Simulation summary

rhombohedral Br8Co2Rb3 (space group R-3m) | HSE06 | size of the largest magnetic moment inside any cobalt atomic sphere 2.50 μ_B
tetragonal F6MgMn2 (space group P42/mnm) | HSE06 | size of the largest magnetic moment inside any manganese atomic sphere 4.27 μ_B